Simulation summary

Within GGA-PBEsol, CdPt$_2$Sc (space group Fmmm, orthorhombic) (remark: doubtful: it relaxed to a cell whose proportions differ from the given one's by over 8%) is found to have a density of states within about 0.4 eV of the Fermi level of 0.340 states/eV per atom and a highest zone-centre vibration of the computed cell of 275.1 cm⁻¹.
CuPt$_5$ (space group Amm2, orthorhombic) was studied in r²SCAN, where its density of states within about 0.4 eV of the Fermi level equals 1.335 states/eV per atom and its highest zone-centre vibration of the computed cell equals 192.7 cm⁻¹.
Within HSE, MoNi2Si3 (space group R3m) is found to have a density of states within about 0.4 eV of the Fermi level of 0.307 states/eV per atom.
Within HSE, Pt$_3$Ge (space group I4/mcm, tetragonal) is found to have a density of states within about 0.4 eV of the Fermi level of 0.239 states/eV per atom.
Within AM05, MnSi$_4$ (space group I4/mmm, tetragonal) is found to have a density of states within about 0.4 eV of the Fermi level of 0.563 states/eV per atom, a spin polarisation near the Fermi level of -2.41 % and a largest spin moment on one atom of 0.079 μB.
Within HSE12, WTaV$_2$Ge$_8$ (space group P$\bar{1}$, triclinic) is found to have a density of states within about 0.4 eV of the Fermi level of 0.245 states/eV per atom and an energy of mixing from VTaGe4 and VWGe4 in the C2/m structure of 0.337 meV/atom.
Within GGA-PBEsol, CdY (space group R$\bar{3}$m, rhombohedral) is found to have a density of states within about 0.4 eV of the Fermi level of 0.961 states/eV per atom, a shear modulus (Hill average) of 30.17 GPa, a Young's modulus (Hill average) of 78.31 GPa, an elastic constant C11 of 116.2 GPa, an elastic constant C12 of 43.99 GPa and an elastic constant C13 of 33.47 GPa.
Within GGA-PBEsol, Co$_4$Zr$_3$Ge$_4$ (space group Immm, orthorhombic) (-0.8% biaxial strain in the (001) plane) is found to have a density of states within about 0.4 eV of the Fermi level of 0.723 states/eV per atom, an energy relative to the unstrained cell of 2.048 meV/atom and a mean in-plane stress, positive in tension of -2.955 GPa.
Within mBEEF, NbTaZrHfGe$_2$ (space group C2/c, monoclinic) is found to have a density of states within about 0.4 eV of the Fermi level of 0.475 states/eV per atom and an energy of mixing from Zr2TaNbGe2 and Hf2TaNbGe2 in the Immm structure of 1.389 meV/atom.
Within DFT-LDA, Ta4CoSi (space group I422) is found to have a density of states within about 0.4 eV of the Fermi level of 0.822 states/eV per atom.
Within HSE, Ca$_6$La$_3$SrBa$_2$ (space group I4mm, tetragonal) (+3% biaxial strain in the (110) plane, other dimensions held) is found to have a density of states within about 0.4 eV of the Fermi level of 1.201 states/eV per atom, an energy relative to the unstrained cell of 8.746 meV/atom and a mean in-plane stress, positive in tension of 0.941 GPa.
Within GGA-PBEsol, SrCaAu2Sb2 (space group Cm) is found to have a density of states within about 0.4 eV of the Fermi level of 0.306 states/eV per atom and a highest zone-centre vibration of the computed cell of 185.3 cm⁻¹.
Within WC, Ta3AlC2 (space group P63/mmc) (+1.5% uniaxial strain along [1-100]) is found to have a density of states within about 0.4 eV of the Fermi level of 0.214 states/eV per atom.
HfMoN2 (space group P312) was studied in r²SCAN, where its density of states within about 0.4 eV of the Fermi level equals 0.309 states/eV per atom.
Ba$_4$Zn$_4$SiGePb$_2$ (space group Imm2, orthorhombic) was studied in SG4, where its density of states within about 0.4 eV of the Fermi level equals 0.423 states/eV per atom and its energy of mixing from Ba2Zn2SiPb and Ba2Zn2GePb in the P-6m2 structure equals -0.187 meV/atom.
Pd$_3$V (space group R$\bar{3}$m, rhombohedral) was studied in PBEsol+SOC, where its density of states within about 0.4 eV of the Fermi level equals 1.045 states/eV per atom, its largest spin moment on one atom equals 1.321 μB and its largest orbital moment on one atom, in size equals 0.024 μB.
In$_3$Ru$_6$TaZr$_2$ (space group Cmmm, orthorhombic) was studied in HSE12s, where its density of states within about 0.4 eV of the Fermi level equals 0.298 states/eV per atom.
Co3IrNi (space group Cm) was studied in r²SCAN+rVV10, where its density of states within about 0.4 eV of the Fermi level equals 0.871 states/eV per atom, its spin polarisation near the Fermi level equals -59.12 % and its largest spin moment on one atom equals 2.028 μB.
GaZn$_2$Ni$_6$Hf$_3$ (space group Immm, orthorhombic) was studied in GGA-PBEsol, where its density of states within about 0.4 eV of the Fermi level equals 0.666 states/eV per atom, its shear modulus (Hill average) equals 49.37 GPa, its Young's modulus (Hill average) equals 135.3 GPa, its Poisson's ratio (Hill average) equals 0.370, its longitudinal speed of sound in a polycrystal equals 4.622 km/s and its transverse speed of sound in a polycrystal equals 2.099 km/s.
Within GGA-PBEsol, FeC2 (space group Pnnm) (on the lattice of FeN2) is found to have a density of states within about 0.4 eV of the Fermi level of 0.787 states/eV per atom, a spin polarisation near the Fermi level of -33.79 %, a highest zone-centre vibration of the computed cell of 1412 cm⁻¹ and a largest spin moment on one atom of 0.371 μB.
BiCu$_2$LiS$_4$ (space group I$\bar{4}$2m, tetragonal) was studied in r²SCAN+SOC, where its density of states within about 0.4 eV of the Fermi level equals 0.512 states/eV per atom and its energy of mixing from Cu3BiS4 and Li3BiS4 in the I-42m structure equals 10.10 meV/atom.
Within LAK, Bi$_3$Ni$_4$In$_4$Sb (space group P$\bar{4}$3m, cubic) is found to have a density of states within about 0.4 eV of the Fermi level of 0.408 states/eV per atom.
BiTi$_2$As$_3$ (space group Fmm2, orthorhombic) was studied in r²SCAN+rVV10, where its density of states within about 0.4 eV of the Fermi level equals 0.287 states/eV per atom.
Within DFT-LDA, cubic dizirconium carbide is found to have a density of states within about 0.4 eV of the Fermi level of 0.481 states/eV per atom.